Computed values

| crystal | space group | functional | longitudinal sound speed in the polycrystalline material [km/s] | polycrystalline transverse sound velocity [km/s] | θD^el [K] |
|---|---|---|---|---|---|
| TiCuAg | P6_3/mmc | PBEsol | 5.048 | 2.514 | 343.9 |
| Sc3Ga | Pm-3m | SevenNet-0 (machine-learned potential) | 4.641 | 1.718 | 209.5 |
| Cu7Ga | Fm-3m | PET-OMat-S (machine-learned potential) | 4.699 | 2.267 | 329.7 |
| TiCo4Au | F-43m | EAM (force field) | 4.998 | 2.474 | 350.0 |
| Sr3AuN | Pm-3m | PET-OMAD-S (machine-learned potential) | 3.569 | 2.015 | 223.7 |
| Pd4CuAuSn4 | C2/m | PBEsol | 3.929 | 1.714 | 216.8 |
| CrMoNi8 | P4/m | HSE06 | 6.197 | 3.099 | 467.6 |
| TaNiCuAl | F-43m | EAM (force field) | 3.849 | 1.487 | 208.5 |
| Sc6BiSbPS3 | C2 | PBEsol | 5.535 | 3.182 | 388.6 |
| Ta3NbCo4Si4 | P-43m | LDA | 6.378 | 3.566 | 488.2 |
| TiTaCd2 | P4/mmm | PBEsol | 4.155 | 2.157 | 274.1 |
| Pb3P4 | P-43m | PET-OMat-S (machine-learned potential) | 3.002 | 1.757 | 190.5 |
| MgPtZn | Pm | PBEsol | 4.142 | 2.042 | 275.9 |
| Pd3Au3Cu3InSn2 | P-1 | PBEsol | 3.888 | 1.546 | 207.6 |
| BaSrZnAg | F-43m | PET-OMat-S (machine-learned potential) | 2.884 | 1.660 | 171.9 |
| La6CuAuGa4 | I4/mmm | HSE06 | 3.573 | 1.933 | 214.8 |